Simulation summary

Task: estimate the SOGGA result for a (10$\bar{1}$0) surface slab of intermetallic YAgSn (approximately 8 Å thick, with Zn on the outermost Ag sites).
Answer: density of states within about 0.2 eV of the Fermi level 0.687 states/eV per atom

Task: estimate the HISS result for the monoclinic intermetallic CoPt$_2$Ni$_3$ (010) surface in Cm (7.9 Å thick layer).
Answer: density of states within about 0.2 eV of the Fermi level 0.186 states/eV per atom, spin polarisation near the Fermi level 0.61 % and largest spin moment on one atom 2.508 μB

Task: estimate the HSE06 hybrid DFT result for orthorhombic LaBi$_2$Sb$_2$ (lanthanum bismuth antimonide) in Cmcm.
Answer: density of states within about 0.2 eV of the Fermi level 0.413 states/eV per atom

Task: estimate the r2SCAN meta-GGA result for WNi8 in I4/mmm.
Answer: density of states within about 0.2 eV of the Fermi level 1.169 states/eV per atom

Q: What does HSEsol give for hexagonal Zr$_4$C$_2$TeSe in P$\bar{6}$m2?
A: The density of states within about 0.2 eV of the Fermi level is 0.179 states/eV per atom.

Task: estimate the r2SCAN meta-GGA result for the tetragonal intermetallic RuRh$_2$ (001) surface in I4/mmm (11.3 Å thick layer).
Answer: density of states within about 0.2 eV of the Fermi level 1.096 states/eV per atom

Task: estimate the WC result for a (110) surface slab of intermetallic VWFe$_2$ (roughly 8 angstroms thick).
Answer: density of states within about 0.2 eV of the Fermi level 1.061 states/eV per atom

Q: What does HSE06 hybrid DFT give for the (11$\bar{2}$0) surface plane of trigonal HfWN (hafnium tungsten nitride) in P3m1 (6.2 Å thick layer)?
A: The density of states within about 0.2 eV of the Fermi level is 0.236 states/eV per atom.

Task: estimate the EV93 result for monoclinic intermetallic LaPdAuSn$_2$ in P2$_1$/m.
Answer: density of states within about 0.2 eV of the Fermi level 0.433 states/eV per atom

Task: estimate the r2SCAN meta-GGA result for a two-dimensional structure of lithium hexachloroiridate(IV) (Li2IrCl6) in R-3 (2 layers).
Answer: density of states within about 0.2 eV of the Fermi level 0.460 states/eV per atom, spin polarisation near the Fermi level -86.87 % and largest spin moment on one atom 0.573 μB

Q: What does GGA-PBEsol give for the tetragonal intermetallic LaIrAl$_3$ (100) surface in I4mm (8.6 Å thick layer) (remark: doubtful)?
A: The density of states within about 0.2 eV of the Fermi level is 0.645 states/eV per atom.

Task: estimate the r2SCAN meta-GGA result for the rhombohedral intermetallic AgCu$_8$ (0001) surface in R$\bar{3}$ (6.3 Å thick layer).
Answer: density of states within about 0.2 eV of the Fermi level 0.280 states/eV per atom

Task: estimate the SOGGA result for the hexagonal intermetallic La$_6$RhSn$_2$ (10$\bar{1}$0) surface in P$\bar{6}$2m (7.3 Å thick layer).
Answer: density of states within about 0.2 eV of the Fermi level 1.191 states/eV per atom

Q: What does r²SCAN+SOC give for hexagonal intermetallic ZrPdAg in P6$_3$/mmc?
A: The density of states within about 0.2 eV of the Fermi level is 0.666 states/eV per atom.

Task: estimate the mBEEF result for trigonal Ta$_2$N (tantalum nitride) in P$\bar{3}$1m.
Answer: density of states within about 0.2 eV of the Fermi level 0.324 states/eV per atom

Q: What does HSE06 hybrid DFT give for the rhombohedral intermetallic La$_4$InGa$_3$ (11$\bar{2}$0) surface in R$\bar{3}$m (5.3 Å thick layer) (remark: doubtful: the cells may differ in a second way, such as a distortion that only some of them made, so their differences needn't come from the stated change)?
A: The density of states within about 0.2 eV of the Fermi level is 0.699 states/eV per atom.

Task: estimate the HISS result for the (110) surface of Sc5ZrAu4 in P4/mmm (7.0 Å film).
Answer: density of states within about 0.2 eV of the Fermi level 0.635 states/eV per atom

Task: estimate the GGA-PBEsol result for the rhombohedral In$_2$TeSe (11$\bar{2}$0) surface in R$\bar{3}$m (6.4 Å thick layer).
Answer: density of states within about 0.2 eV of the Fermi level 0.463 states/eV per atom

Q: What does r2SCAN meta-GGA give for the orthorhombic intermetallic Ag$_3$InSn$_2$ (010) surface in Cmcm (12.8 Å thick layer) (remark: doubtful)?
A: The density of states within about 0.2 eV of the Fermi level is 0.322 states/eV per atom.

Q: What does DFT-LDA give for the tetragonal intermetallic RhNiCu$_2$ (100) surface in I$\bar{4}$m2 (7.3 Å thick layer)?
A: The density of states within about 0.2 eV of the Fermi level is 1.413 states/eV per atom, the spin polarisation near the Fermi level is -24.42 % and the largest spin moment on one atom is 0.379 μB.

Task: estimate the r2SCAN meta-GGA result for the (0001) surface plane of rhombohedral V$_3$N$_2$ (vanadium nitride) in R$\bar{3}$c (9.4 Å thick layer).
Answer: density of states within about 0.2 eV of the Fermi level 0.735 states/eV per atom

Task: estimate the GGA-PBEsol result for the (110) surface plane of orthorhombic Zr$_3$RuO (zirconium ruthenium oxide) in Cmcm (6.3 Å thick layer).
Answer: density of states within about 0.2 eV of the Fermi level 0.557 states/eV per atom

Q: What does HISS give for the (110) surface of Fe2PtPd in P4/mmm (3.8 Å film) (remark: doubtful: the run may have ended in a false, metastable or unconverged electronic or spin state)?
A: The density of states within about 0.2 eV of the Fermi level is 0.266 states/eV per atom, the spin polarisation near the Fermi level is -44.00 % and the largest spin moment on one atom is 3.559 μB.

Q: What does HISS give for the (001) surface of SrIr4Ga2Ge4 in I-42m (4.5 Å film)?
A: The density of states within about 0.2 eV of the Fermi level is 0.504 states/eV per atom.